DFT results

InGaAlP₃ (Cm, monoclinic), uniaxial strain ε = -1% along [010] by PET-MAD-S 1.6 (machine-learned potential) -> atomic volume 22 Å^3/atom
LaScAl₂O₆ (Imm2, orthorhombic) by PBEsol -> atomic volume 10 Å^3/atom